Task: estimate the GGA-PBEsol result for monoclinic ordered NiGe₀.₅Si₀.₅(001) (No. 4) (t_film = 4.6 Å).
Answer: work function 4.65 eV